- gaseous InH(NH2)2, name: diamidohydridoindium: ωB97M-V//ωB97X-D3(BJ) nitrogen 2p content of the orbital vacated by vertical electron removal 98 %, hole-orbital RMS radius (vertical ionisation) 2.0 angstrom